DFT results

crystal, space group, system, theory, result
Co2Al, P-3m1, (11-20) surface, "BEEF-vdW, on RPBE's structures", "ΔE_ads of H* (DFT, BEEF-vdW) -0.51 eV; BEEF-vdW-computed energy of adsorption for CO -1.76 eV; BEEF-vdW adsorption energy difference E_ads(H) − E_ads(CO) 1.25 eV"
Li2Pd5Si, Cmcm, "(001) surface, slab: large", "BEEF-vdW, on RPBE's structures", "ΔE_ads of H* (DFT, BEEF-vdW) -0.37 eV; ΔE_ads of S* (DFT, BEEF-vdW) -1.70 eV; E_ads(H) − E_ads(S) (BEEF-vdW) 1.34 eV"
Ti5VC3, C2/m, (11-1) surface, "BEEF-vdW, on RPBE's structures", "ΔE_ads of H* (DFT, BEEF-vdW) -1.26 eV"
Pd6Au5As(113) surface, P4mm, slab: large, "BEEF-vdW, on RPBE's structures", "ΔE_ads of H* (DFT, BEEF-vdW) -0.32 eV; BEEF-vdW-computed energy of adsorption for OOH 3.61 eV; BEEF-vdW adsorption energy difference E_ads(H) − E_ads(OOH) -3.93 eV"
BiPd2Te3(0001) surface, P-3m1, -, "BEEF-vdW, on RPBE's structures", "ΔE_ads of H* (DFT, BEEF-vdW) 0.46 eV; ΔE_ads of S* (DFT, BEEF-vdW) 0.12 eV; E_ads(H) − E_ads(S) (BEEF-vdW) 0.34 eV"
ZrFe4Al(111) surface, F-43m, -, "BEEF-vdW, on RPBE's structures", "ΔE_ads of H* (DFT, BEEF-vdW) -0.65 eV; ΔE_ads of S* (DFT, BEEF-vdW) -2.49 eV; E_ads(H) − E_ads(S) (BEEF-vdW) 1.84 eV"
PrMgSn(210) surface, Pnma, -, "BEEF-vdW, on RPBE's structures", "ΔE_ads of H* (DFT, BEEF-vdW) -0.46 eV; BEEF-vdW-computed energy of adsorption for CO -0.72 eV; BEEF-vdW adsorption energy difference E_ads(H) − E_ads(CO) 0.26 eV"
Ta4MoC4(001) surface, I4/m, -, "BEEF-vdW, on RPBE's structures", "ΔE_ads of H* (DFT, BEEF-vdW) -0.30 eV"
AlB2(10-11) surface, P6/mmm, slab: large, "BEEF-vdW, on RPBE's structures", "ΔE_ads of H* (DFT, BEEF-vdW) -0.56 eV"
C15 HfW2(311) surface, -, -, "BEEF-vdW, on RPBE's structures", "ΔE_ads of H* (DFT, BEEF-vdW) -0.98 eV"
NdZnGa, P63mc, (10-12) surface, "BEEF-vdW, on RPBE's structures", "ΔE_ads of H* (DFT, BEEF-vdW) -0.60 eV; BEEF-vdW-computed energy of adsorption for CO -1.06 eV; BEEF-vdW adsorption energy difference E_ads(H) − E_ads(CO) 0.45 eV"
TaGa2, Cmmm, "(311) surface, slab: large", "BEEF-vdW, on RPBE's structures", "ΔE_ads of H* (DFT, BEEF-vdW) -0.29 eV"
Fe2Co3Ga(10-14) surface, P-3m1, -, "BEEF-vdW, on RPBE's structures", "ΔE_ads of H* (DFT, BEEF-vdW) -0.53 eV; ΔE_ads of Cl* (DFT, BEEF-vdW) -1.65 eV; E_ads(H) − E_ads(Cl) (BEEF-vdW) 1.12 eV"
SrMgSn(100) surface, Pnma, slab: large, "BEEF-vdW, on RPBE's structures", "ΔE_ads of H* (DFT, BEEF-vdW) -0.23 eV"
Zr5Ge2As2(100) surface, Cmce, -, "BEEF-vdW, on RPBE's structures", "ΔE_ads of H* (DFT, BEEF-vdW) -0.70 eV"
Cu2GeTe3(010) surface, Imm2, slab: large, "BEEF-vdW, on RPBE's structures", "ΔE_ads of H* (DFT, BEEF-vdW) 0.56 eV"
TaPd12In3(001) surface, P4/mmm, -, "BEEF-vdW, on RPBE's structures", "ΔE_ads of H* (DFT, BEEF-vdW) -0.08 eV; ΔE_ads of S* (DFT, BEEF-vdW) -1.78 eV; E_ads(H) − E_ads(S) (BEEF-vdW) 1.70 eV"
fluorite-type CoSi2(111) surface, Fm-3m, -, "BEEF-vdW, on RPBE's structures", "ΔE_ads of H* (DFT, BEEF-vdW) -0.34 eV; BEEF-vdW-computed energy of adsorption for CO -1.39 eV; BEEF-vdW adsorption energy difference E_ads(H) − E_ads(CO) 1.05 eV"
ThSi2-type YSi2, I41/amd, (105) surface, "BEEF-vdW, on RPBE's structures", "ΔE_ads of H* (DFT, BEEF-vdW) 0.20 eV; BEEF-vdW-computed energy of adsorption for CO -0.67 eV; BEEF-vdW adsorption energy difference E_ads(H) − E_ads(CO) 0.87 eV"
Ti2CBi, P63/mmc, (0001) surface, "BEEF-vdW, on RPBE's structures", "ΔE_ads of H* (DFT, BEEF-vdW) -0.73 eV; BEEF-vdW-computed energy of adsorption for OH -1.95 eV; BEEF-vdW adsorption energy difference E_ads(H) − E_ads(OH) 1.22 eV"
Zr2N(001) surface, I41/amd, slab: large, "BEEF-vdW, on RPBE's structures", "ΔE_ads of H* (DFT, BEEF-vdW) -0.58 eV"
1T-TiTe2(0001) surface, -, -, "BEEF-vdW, on RPBE's structures", "ΔE_ads of H* (DFT, BEEF-vdW) 0.91 eV"
Ni6ZnGa8(0001) surface, R-3, slab: large, "BEEF-vdW, on RPBE's structures", "ΔE_ads of H* (DFT, BEEF-vdW) -0.03 eV; BEEF-vdW-computed energy of adsorption for CO -0.83 eV; BEEF-vdW adsorption energy difference E_ads(H) − E_ads(CO) 0.80 eV"
Co2Ta9S6(10-10) surface, P-62m, -, "BEEF-vdW, on RPBE's structures", "ΔE_ads of H* (DFT, BEEF-vdW) -0.72 eV"
VNiAl(110) surface, P4mm, slab: large, "BEEF-vdW, on RPBE's structures", "ΔE_ads of H* (DFT, BEEF-vdW) -0.61 eV; BEEF-vdW-computed energy of adsorption for OH -1.57 eV; BEEF-vdW adsorption energy difference E_ads(H) − E_ads(OH) 0.97 eV"
Cr5Al2C3(01-12) surface, R-3m, -, "BEEF-vdW, on RPBE's structures", "ΔE_ads of H* (DFT, BEEF-vdW) -0.38 eV"
Ru5Ir(0001) surface, P-62m, -, "BEEF-vdW, on RPBE's structures", "ΔE_ads of H* (DFT, BEEF-vdW) -0.47 eV; ΔE_ads of S* (DFT, BEEF-vdW) -2.58 eV; E_ads(H) − E_ads(S) (BEEF-vdW) 2.11 eV"
MoSiB(150) surface, Cmcm, -, "BEEF-vdW, on RPBE's structures", "ΔE_ads of H* (DFT, BEEF-vdW) -0.12 eV; BEEF-vdW-computed energy of adsorption for CO -1.20 eV; BEEF-vdW adsorption energy difference E_ads(H) − E_ads(CO) 1.08 eV"
Rh2SnBi, P-6m2, (10-10) surface, "BEEF-vdW, on RPBE's structures", "ΔE_ads of H* (DFT, BEEF-vdW) -0.42 eV; BEEF-vdW-computed energy of adsorption for OOH 3.18 eV; BEEF-vdW adsorption energy difference E_ads(H) − E_ads(OOH) -3.61 eV"
LaNi3In6(001) surface, Pmmn, -, "BEEF-vdW, on RPBE's structures", "ΔE_ads of H* (DFT, BEEF-vdW) -0.35 eV; BEEF-vdW-computed energy of adsorption for CO -1.15 eV; BEEF-vdW adsorption energy difference E_ads(H) − E_ads(CO) 0.80 eV"
Ni2Si3(10-13) surface, P63/mmc, -, "BEEF-vdW, on RPBE's structures", "ΔE_ads of H* (DFT, BEEF-vdW) -0.45 eV; ΔE_ads of S* (DFT, BEEF-vdW) -1.38 eV; E_ads(H) − E_ads(S) (BEEF-vdW) 0.93 eV"
Zr4BN, Imma, (101) surface, "BEEF-vdW, on RPBE's structures", "ΔE_ads of H* (DFT, BEEF-vdW) -1.29 eV; BEEF-vdW-computed energy of adsorption for OH -2.92 eV; BEEF-vdW adsorption energy difference E_ads(H) − E_ads(OH) 1.63 eV"